DFT results

We ran ωB97M-V//ωB97X-D3(BJ) on the gas-phase ion-pair formation e⁻ + CoCp(NCMe) → CoCp⁻ + MeCN⁺ + e⁻ (NCMe: acetonitrile) (remark: not checked against measurements; a ground state's spin is unsure; a structure keeps a stray imaginary mode) and found that its thermodynamic energy threshold E_thr at 0 K is 12.57 eV.
We ran DD-PBE0 on self-trapped holes (a peroxide at charge +2) in amorphous InGaZnO4 (cooled at 270 K/ps) (on atoms within a few Å of an O site at the top of the valence band, originally bonded to Zn at 1.94 Å, Zn at 1.99 Å, Zn at 2.00 Å, In at 2.22 Å) (remark: a learned potential made the glass; not checked against measurements, and a related check on crystals missed; a single hole may be bound too weakly; one site in one model; includes a lasting rearrangement of the glass) and found that its defect correlation energy U_eff is -0.57 eV.